Simulation summary

With RPBE//r²SCAN+rVV10, we obtain for the reaction O-H* + O-MoCl4* → (O)2MoCl3* + HCl (later ligand exchange; following O-H* + MoCl5 → O-MoCl4* + HCl; the grafted Mo is bonded to one O and one OH of the surface) on amorphous SiO2 with a surface OH concentration of 4.1 per nm² (1.45 nm² cell) (remark: not checked against measurements; one patch of a glass that a learned potential made) an E_rxn to fully separated products of 0.47 eV, an E_rxn, adsorbed final state, no desorption of 0.67 eV and an energy required to desorb the gaseous product of -0.20 eV.
Calculations on AlClI(a) → AlCl(a) + I(a) on NiAl(110)-Al/Ni with harmonic transition-state theory on RPBE//rev-vdW-DF2 yield a log10 of the forward rate constant in s⁻¹ at 200 °C of 9.0, a log10 of the forward rate constant in s⁻¹ at 300 °C of 9.7, a log10 of the forward rate constant in s⁻¹ at 400 °C of 10.2 and a log10 of the reverse rate constant in s⁻¹ at 300 °C, per site at unit coverages of 9.1.